Task: estimate the rev-vdW-DF2 result for a single Cl adatom on monolayer WS2 (remark: not checked against measurements).
Answer: ΔE_ads from the free atom (negative = exothermic) -0.942 eV

Task: estimate the LAK on r2SCAN geometries result for an O atom (bonded to 3 Ga; 3.51 Å from the defect) at interstitial H (charge -1; as a hydroxyl; nearest metals Ga at 2.4 Å, In at 2.6 Å, Ga at 2.7 Å, Ga at 2.8 Å and Ga at 3.1 Å) in amorphous In-Ga oxide (In:Ga = 1:2) (remark: such values missed their lab check; a learned potential made the glass; metals trap two of the electrons, and in HSE06 such forms are almost never as stable as charge +1; includes a lasting rearrangement of the glass).
Answer: ¹⁷O QCC (C_Q) 5.36 MHz

Task: estimate the rev-vdW-DF2 result for one sulfur atom adsorbed on a 1T-phase HfS2 monolayer (remark: not checked against measurements).
Answer: ΔE_ads from the free atom (negative = exothermic) -2.250 eV

Task: estimate the r²SCAN result for H_i in a-In-Ga-Sn-O (In:Ga:Sn = 4:1:1) (q = -1, H–In = 1.85 and 1.99 Å, nearest O at 2.58 Å from H) (remark: a learned potential made the glass; this method's wavenumbers just missed their lab check).
Answer: largest harmonic wavenumber of the hydrogen vibrations 1574 cm^-1 and Bader atomic charge of H -0.47 e

Q: What does r2SCAN + one-dimensional multiphonon theory with HSE06 coupling give for a Se_O center in beta-Ga2O3 (C2/m) (O site in a shell of 4 Ga, mean radius 2.01 Å, charge states +6 and +5 with net moments of 0 μB and 1 μB respectively) (remark: it has rearranged away from the named sites; one charge is never the lowest (negative U); an unsure charge correction; from an extrapolated curve; other routes probably dominate; such values missed their lab check badly, and real capture can be far faster)?
A: The electron-capture cross section of the +6 charge state at 300 K, direct multiphonon process is 8.2e-16 cm².

Task: estimate the HSE06-D3(BJ)//r2SCAN+rVV10 result for the reaction O-H* + O-SiCl3* → (O)2SiCl2* + HCl (later ligand exchange; following O-H* + SiCl4 → O-SiCl3* + HCl; the grafted Si is bonded to two O of the surface) on hydroxylated monoclinic HfO2(-111), with 2.3 terminal OH and 2.3 bridging OH per nm² (1.31 nm² cell) (remark: not checked against measurements; other bonds change too).
Answer: reaction energy ΔE with the products at infinite separation 1.40 eV, reaction energy with the products still adsorbed 0.92 eV and gaseous product desorption energy 0.48 eV

Q: What does PBEsol on HSE06 geometries give for Mg on Si's site next to S on O's site in α-quartz SiO2 (P3221) (charge -1, spin 1/2, about C1 symmetry, nucleus: S with 1 Si at 2.08 Å and 1 Mg at 2.53 Å, part of the defect and with the most spin)?
A: The Voronoi atomic spin population ρ is 0.688 electrons.

Task: estimate the r2SCAN+rVV10//rev-vdW-DF2 result for O2* splitting into 2 O* on Ir(211) precovered with 1.6 MeCp per nm² (A = 1.82 nm²) (remark: not checked against measurements; an adsorbed state may be short-lived).
Answer: energy change of the surface reaction, each species adsorbed on its own -2.82 eV

Q: What does HSE06 give for the (Te_Si–Ge_Si) defect complex in diamond cubic Si (charge +1, spin 1/2, about C3v symmetry, nucleus: Si with 4 Si at 2.35 to 2.36 Å, 10.06 Å from the atom with the most spin, mean of 3 alike) (remark: probably depends on the cell's size; sensitive to the k-mesh; the isotropic part lacks core polarization)?
A: The Fermi-contact hyperfine coupling a for silicon-29 is -16.4 MHz and the anisotropic ²⁹Si hyperfine constant b (A∥ = a + 2b) is -0.26 MHz.

Q: What does r²SCAN give for (111) cleavage through a layer of substitutional S on Cu sites in Cu (Fm-3m) (S coverage 18.09 atoms nm⁻² or 1 per primitive 1×1 cell of the plane, no net cell charge, cut through a 2.06 Å interlayer gap, S embedded in the bulk before separation)?
A: The q_Bader(S) is -0.24 e and the minimum S-Cu distance is 2.417 angstrom.

Task: estimate the G0W0@ωB97X-D3(BJ)//ωB97X-D3(BJ) result for gaseous AlH2(tBu) (name: (tert-butyl)dihydridoaluminium).
Answer: ionization energy of occupied level 1, counted from the highest, degenerate levels grouped 9.3 eV

Q: What does r2SCAN+rVV10 give for hydroxylated α-Al2O3(1-102), with 4.1 terminal OH and 4.1 bridging OH per nm², after replacing 8.2 OH per nm² by F (1.22 nm² cell) (remark: a rebuilt layer, which a real surface needn't reach; the starting surface has a lower form)?
A: The number of severed backbonds in the slab cell is 7.

Task: estimate the DD-PBE0 on HSE06 geometries result for a Pt_Al center in wurtzite AlN (P63mc) (charge -1, spin 1, about Cs symmetry, nucleus: N with 4 Al at 1.90 to 1.91 Å, 3.05 Å from the atom with the most spin) (remark: the sign means little, as η is near 1).
Answer: ¹⁴N nuclear quadrupole coupling constant -0.13 MHz

Q: What does G₀W₀@r2SCAN + r2SCAN relaxation energies give for a Cd_Hf center in Hf1 O4 Zr1 (P21) (ordered alloy) (remark: a charge may not be stable; the host's gap may be too narrow; the carriers probably lie mostly on the host's atoms; not converged with the cell's size; not checked against measurements)?
A: The charge-state transition level (0/-1) referenced to the VBM is 1.27 eV and the charge-state transition level (-1/-2) referenced to the VBM is 0.78 eV.

Q: What does ωB97M-V/SMD//B3LYP-D4 give for hydrolytic Si–H bond scission in SiH2(SiH3)–H promoted by the acid H3O⁺ in aqueous solution (silicon cluster model) (with 3 extra water molecules treated explicitly, 1 mol L⁻¹ etchant, direct pathway involving no adduct) (remark: this method missed its lab check; probably too high, as the hydronium must stay beside the bond)?
A: The gas-phase electronic contribution to ΔG‡ at 25 °C is 65.2 kJ/mol, the solvation part of ΔG_act (continuum model, T = 25 °C) is 13.0 kJ/mol, the zero-point correction to the Gibbs free energy barrier at 25 °C is 5.0 kJ/mol, the thermal enthalpy component of the free energy barrier at 25 °C is -3.8 kJ/mol and the −TΔS contribution to ΔG‡ at 25 °C is 54.6 kJ/mol.

Q: What does HSE06 give for an As atom (bonded to 1 As at 2.52 Å and 2 Ga at 2.52 to 2.55 Å; 1.5 Å from the defect's centre; 0.8 Å into the GaAs from the interface) at an As dangling bond (backed by two Ga) with added Cl (charge 0; 0.5 Å into the GaAs from the interface) in a stack of Al2O3 film on the As-terminated GaAs(001) substrate (remark: one small model of the interface; the passivant doesn't stay bonded at the defect; the defect has rebonded away from its first site)?
A: The ground-state IAO charge of As is -0.08 e.

Q: What does PBEsol give for Pd substituting for W at a ⟨100⟩ edge dislocation in W (Im-3m) (dislocation with b = ⟨100⟩ lying along ⟨011⟩ in the (011) slip plane, defect–image distance 8.9 Å along the line) (remark: the same calculation in r2SCAN missed its lab check)?
A: The Eb to the dislocation, positive if attractive is 1.72 eV.

Task: estimate the r²SCAN result for a Zn atom (bonded to 4 O; 3.36 Å from the defect) at an O vacancy holding one H (charge +1; as H on metal; the missing O was bonded to 1 Ga and 2 Zn; nearest metals Ga at 1.8 Å, Zn at 1.9 Å, Zn at 2.6 Å, Zn at 3.4 Å and Ga at 3.4 Å) in amorphous Ga-Zn oxide (Ga:Zn = 1:2) (remark: not checked against measurements; a learned potential made the glass; without the cell's charged background, about 0.2 eV higher per unit of positive charge; with the core hole its sign may differ).
Answer: initial-state contribution to the Zn 1s binding energy shift from the average over Zn atoms in the defect-free film -0.46 eV and ΔEB(Zn 1s, initial state) with respect to the same site in the defect-free cell -0.05 eV

Task: estimate the r2SCAN+rVV10 result for polar orthorhombic (Pca21) HfO2 with uncompensated vacancies on 1.56% of the O sites ((001) film at 0% biaxial strain, Hf32O63 cell, uniform polarization reversal through the tetragonal structure).
Answer: saddle-point volume per cation site 33.14 Å^3 and calculated electronic band gap (at the transition state) 2.00 eV

Task: estimate the r²SCAN result for ZnTe (F-43m) with Cl on 6.25% of the Te sites (1.1×10²¹ cm⁻³) (periodic array of neutral dopants, at the undoped r2SCAN+rVV10 lattice) (remark: the same calculation in HSE06 missed its lab check).
Answer: change in optical m* on switching on spin-orbit coupling for the pristine host in the rigid-band approximation (RBA) at the same n-type carrier density 1 %

Task: estimate the DD-PBE0 + transition-state theory with r2SCAN prefactors result for H_i in a-In-Ga-Zn-O (In:Ga:Zn = 5:1:3) (168-atom cell, configuration 2) (remark: a learned potential made the glass; the activation energy is too high, to judge by measurements).
Answer: log10 of the diffusion prefactor in cm²/s (charge +1, 100 to 400 °C) -0.6

Q: What does HSE06 on r2SCAN geometries give for an O atom (bonded to 3 Ga and 1 Zn; 2.62 Å from the defect) at interstitial H (charge -1; as H on metal; nearest metals Ga at 1.6 Å, Ga at 2.5 Å, Ga at 2.9 Å, Ga at 3.0 Å and Ga at 3.2 Å) in a-Ga-Zn-O (cation ratio Ga:Zn = 2:1) (remark: such values missed their lab check; a learned potential made the glass; usually not the lowest form at this charge)?
A: The ¹⁷O QCC (C_Q) is 2.16 MHz.

Task: estimate the r2SCAN+rVV10//rev-vdW-DF2 result for the reaction SiH2Cl2* → SiH2Cl* + Cl* on Ru/Si-terminated CsCl-type RuSi(110) precovered with 14.4 Si per nm² (0.97 nm² cell) (remark: the same calculation in rev-vdW-DF2 missed its lab check on clean surfaces' barriers; it binds differently on the clean surface).
Answer: ΔEa,app (covered − clean), with gas-phase reference states 1.50 eV

Task: estimate the r2SCAN+rVV10 result for Zn/W co-doped tetragonal Hf0.5Zr0.5O2 (P42/nmc) with 6.25% Zn and 6.25% W on the cation sites (zero pressure, one Hf14Zr14Zn2W2O64 SQS) (remark: the tetragonal cell is distorted, and is tetragonal only on average; the cell is held, and may deform if free).
Answer: Z*(Zn), mean 2.46 e, Z*(Hf), mean 5.30 e, Z*(Zr), mean 5.37 e, Z*(W), mean 6.75 e and Z*(O), mean -2.62 e

Q: What does rev-vdW-DF2//r2SCAN+rVV10 give for the ligand transfer F* + BCl3 → Cl* + BFCl2, which hands Cl to a top In atom (originally bonded to 6 F; already with 2 Cl in place of as many F) on InF3(01-12) surface (cell area 1.17 nm²) (remark: not checked against measurements; other bonds change too)?
A: The final-state energy before desorption, relative to the separated reactants is -1.09 eV.

Q: What does LAK with a full core hole on r2SCAN geometries give for the O atom (of those within 4 Å) whose 1s level changes most at an O vacancy (charge +2) in amorphous InGaZnO4 quenched at 3 K/ps (remark: such values missed their lab check; a learned potential made the glass; some sites aren't minima in HSE06; some sites include a lasting rearrangement of the glass)?
A: The O K-edge XANES onset energy shift with respect to the same atom in the defect-free host, averaged over the 4 sites where the absorber is bonded to 2 In and 2 Ga is 0.20 eV, the mean O K-edge threshold shift with respect to the defect-free structure at the same site, 5 sites bonded to 2 In, 1 Ga and 1 Zn is 0.25 eV, the O K-edge XANES onset-energy shift relative to the defect-free host at the same atom, averaged over the 3 sites coordinated by 3 In is -0.81 eV, the mean O K-edge threshold shift with respect to the defect-free structure at the same site, 3 sites bonded to 1 In, 2 Ga and 1 Zn is 0.36 eV, the mean O K-edge threshold shift with respect to the defect-free structure at the same site, 4 sites bonded to 1 In, 1 Ga and 1 Zn is -0.51 eV and the mean O K-edge threshold shift with respect to the defect-free structure at the same site, 4 sites bonded to 1 In, 1 Ga and 2 Zn is -0.20 eV.

Q: What does LAK on r2SCAN geometries give for an O atom (bonded to 4 Zn; 3.11 Å from the defect) at interstitial H (charge -1; as a hydroxyl; nearest metals Zn at 2.3 Å, Zn at 2.4 Å, Zn at 2.5 Å, In at 2.9 Å and Zn at 2.9 Å) in amorphous mixed oxide of indium, gallium and zinc in the atomic proportions 5:1:6 (remark: such values missed their lab check; a learned potential made the glass; it may ionize in a larger cell; metals trap two of the electrons, and in HSE06 such forms are almost never as stable as charge +1; includes a lasting rearrangement of the glass)?
A: The ¹⁷O QCC (C_Q) is -1.38 MHz.

Task: estimate the optB88-vdW//rev-vdW-DF2 result for Cu(CH3NC(CH2)NCH3) adsorbed on Al/Cu-terminated θ-CuAl2(101) (remark: the same calculation in rev-vdW-DF2 missed its lab check).
Answer: energy of formation from Cu(s), CH4(g), NH3(g) and H2(g) 3.48 eV

Task: estimate the r2SCAN on r2SCAN+rVV10 geometries result for intact adsorbed MeOH on fluorinated w-ZnO(10-10), 11.9 F nm⁻² (adsorbed at an areal density of 0.75/nm²) (remark: the surface is metastable, as it has a lower form).
Answer: ΔE_vac (adsorbate-covered minus adsorbate-free surface) -0.44 eV

Task: estimate the HSE06 on r2SCAN geometries result for Mo on Si's site at the Si core of the basal 90° Shockley partial in SiC (P63mc) (4H polytype, Burgers vector 1/3⟨1-100⟩, line along ⟨11-20⟩, glide plane (0001), core structure: glide set, with the single-period reconstruction, one defect per 12.3 Å of line) (remark: not checked against measurements).
Answer: most stable charge state at the dislocation core with the Fermi level at mid-gap 0.00 e, ground-state charge of the defect in bulk material away from the dislocation, EF at the middle of the band gap 0.00 e, core-site defect level (+1/0) above bulk Ev 1.37 eV, core-site defect level (0/-1) above bulk Ev 2.35 eV, Fermi level above the bulk VBM at which the defect in the bulk changes between charge states +2 and +1 0.54 eV and Fermi level above the bulk VBM at which the defect in the bulk changes between charge states +1 and 0 1.19 eV

Q: What does rev-vdW-DF2//r2SCAN+rVV10 give for the reaction Pb* + F* + Zn(C2H5)2(g) → Pb(C2H5)* + ZnF(C2H5)(g) at a top Pb atom (originally bonded to 7 F) on β-phase PbF2(111) (cell area 1.35 nm²) (remark: not checked against measurements; may include a rearrangement of the surface)?
A: The ΔE of ligand uptake is 1.80 eV.

Task: estimate the LDA result for scandium-doped zinc blende ZnO, 8.33% of cation sites, with vacancy compensation on 4.17% of cation sites (zero pressure, one Zn42Sc4O48 SQS).
Answer: a-axis lattice constant 4.492 angstrom